Crystal & Space group & Functional & Remark & Direction-averaged hole mass mh (harmonic mean) [m_0] \\
\hline
InGe2NbO8 & I-4m2 & mBJ & doubtful & 1.317 \\
zinc germanium dinitride & R-3m, #166 & mBJ & - & 0.714 \\